Within HSE06-D3(BJ)//r2SCAN+rVV10, the reaction GeH4(g) → GeH3* + H* (dissociative adsorption) at the two atoms of one dimer (bare As and bare As) on clean GaAs(001)-c(4×4)β (the dimer is the middle one of its block, 1.28 nm² cell) (remark: r2SCAN+rVV10 missed its lab check on barriers; other bonds change too) is found to have an activation energy of the reverse reaction of 0.92 eV.
Within PBEsol on r2SCAN geometries, indium replacing silicon (In_Si) in tantalum silicide (TaSi2) in P6222 (element-rich limits at μi = μi(pure element) or where a vacancy formation energy reaches zero, other compounds neglected) (remark: not checked against measurements) is found to have an In impurity formation energy in the Ta-rich limit, referenced to bulk In of 1.13 eV and an In impurity formation energy in the Si-rich limit, referenced to bulk In of 2.00 eV.